Calculated properties

OH-terminated m-ZrO2(-111) (4.5 bridging OH nm⁻²), Cl atom (bonded to Zr of the surface; accepting an H bond from O) of intact adsorbed Si(nPr)Cl3, coverage 0.75 per nm² / r2SCAN ΔSCF on r2SCAN+rVV10 geometries (remark: its lab check passed, but had no case like this; partly dissociated, with a bond stretched by over 18%; at best metastable, as a reacted form is lower; a bond of the surface opens) / binding energy E_b of the chlorine 2p3/2 level with respect to the vacuum level of the surface without adsorbates (calibrated to one measured line) 203.17 eV